Calculations on cubic LuRh2(111) covered by cubic PtSn2(111) with r2SCAN+rVV10 yield a work of separation of 2.42 J/m², a shortest distance across of 2.54 Å and a contact potential of 0.487 eV.
Calculations on Cd0.5625Mg0.4375S0.0625Te0.9375/Hg0.375Cd0.625Te, (001) orientation, at the in-plane lattice constant of CdTe with HSE06+SOC yield an electron barrier from the first layer into the second of -0.788 eV, a hole barrier from the first layer into the second of -0.448 eV, a theoretical first layer's gap of 1.84 eV and a theoretical second layer's gap of 0.603 eV.